formula	symmetry	system	theory	remark	result
NbRuCu	I4mm	-	rev-vdW-DF2	-	D(E) averaged from about 0.4 eV below to about 0.4 eV above EF 0.720 states/eV per atom
ordered Cu2Si0.5Ge0.5Te3	Cm, monoclinic	-	PBEsol+D3(BJ)	doubtful: it includes the strain energy of another functional's geometry	E_f 0.03 eV/atom
ordered Sr4Te1.5Se1.5	C2/m, monoclinic	-	PBEsol	-	E_f -1.57 eV/atom
MnRh5In4	P4/mmm	(110) surface, 4.5 Å film	HSE06	doubtful: it includes the strain energy of another functional's geometry	surface energy 1.48 J/m²
ordered In0.25Ga0.5Al0.25Se	P3m1, trigonal	neutral Ga vacancy (VGa) (site 4 of 4), 48-atom cell	r2SCAN+rVV10	-	calculated widest band gap in the vicinity of the Fermi level 0.817 eV; calculated occupied-unoccupied gap 0.000 eV
LaYPo2	P4/mmm, tetragonal	-	PBEsol	doubtful: the cell and its end members may not have kept one structure	LaPo–YPo mixing energy (Fm-3m endmembers as reference) 25.28 meV per atom
platinum boride Pt2B	P63/mmc, hexagonal	Sb dopant on a Pt site (SbPt), 1 in 16	r²SCAN	-	D(E) averaged from about 0.4 eV below to about 0.4 eV above EF 0.353 states/eV per atom
Sc2CoSi2	P4/mbm	-	r2SCAN-L	doubtful: it includes the strain energy of another functional's geometry	E_f -0.70 eV/atom
silver gold oxide AgAu5O4	C2/m, monoclinic	-	MACE-MPA-0 (machine-learned potential)	-	E_f -0.14 eV/atom
ordered Mo0.75W0.25SeS	Cm, monoclinic	-	r2SCAN+D3(BJ)-ATM	doubtful: it includes the strain energy of another functional's geometry	Mo3WS8–Mo3WSe8 mixing energy (Imm2 endmembers as reference) -0.087 meV per atom
intermetallic Ni3Ag3Sn2	R-3m, rhombohedral	(11-20) face, 4.3 Å film	r2SCAN+rVV10	-	work function 4.30 eV
In4Ag7AuBi2Sb2	Cm, monoclinic	-	PET-OMAD-S (machine-learned potential)	-	incompressibility 68 GPa
calcium gold tin nitride Ca4AuSnN2	Amm2, orthorhombic	(110) face, 7.1 Å film	PBEsol	-	D(E) averaged from about 0.2 eV below to about 0.2 eV above EF 0.464 states/eV per atom
Ga4NP2Sb	Pmm2, orthorhombic	neutral Sb vacancy (VSb), 32-atom cell, from the pure elements	r2SCAN+SOC	doubtful: it includes the strain energy of another functional's geometry	defect formation enthalpy ΔHf 0.14 eV
Na3Ba3As2Bi	P-62m, hexagonal	-	PBEsol	without LO-TO splitting	maximum zone-center phonon frequency (no LO-TO splitting) 185 cm⁻¹
intermetallic BaPb3	R-3m, rhombohedral	(0001) face, 14.3 Å film	optB88-vdW	doubtful	D(E) averaged from about 0.2 eV below to about 0.2 eV above EF 0.526 states/eV per atom
intermetallic Au4Ag2Li2Cd	C2/m, monoclinic	-	r²SCAN	-	E_f -0.30 eV/atom
yttrium disulfide	C2/m, monoclinic	(010) face, 8.5 Å film	PBEsol	-	surface energy 0.75 J/m²
lanthanum silver tin germanide La3Ag4Sn2Ge2	C2/m, monoclinic	(110) face, 12.9 Å film	HSE06	-	D(E) averaged from about 0.2 eV below to about 0.2 eV above EF 0.437 states/eV per atom
ordered Ba0.75Sr0.25	-	(001) film, about 14 Å thick ({110} on the underlying cubic axes)	r²SCAN	-	D(E) averaged from about 0.2 eV below to about 0.2 eV above EF 1.372 states/eV per atom
intermetallic Ta5W4Zn	P4/mmm, tetragonal	(101) face, 9.5 Å film	HISS	doubtful: it includes the strain energy of another functional's geometry	surface energy 3.61 J/m²
sodium palladium oxide Na2Pd3O4	Immm, orthorhombic	neutral Na vacancy (VNa), 36-atom cell	WC	doubtful	net spin magnetisation per cell 0.244 Bohr magnetons; largest atomic spin magnetic moment 0.028 Bohr magnetons
intermetallic Ru2Cu7PtAl4	Amm2, orthorhombic	-	MACE-MPA-0 (machine-learned potential)	-	transverse sound velocity vt of the polycrystalline aggregate 1.679 km s⁻¹; Debye temperature from elastic constants 238.8 K
tetragonal yttrium disilicide	-	Pb dopant on an Y site (PbY), 1 in 10	MACE-MPA-0 (machine-learned potential)	doubtful: it relaxed to a cell whose proportions differ from the given one's by over 8%	ΔE_sub 3.99 eV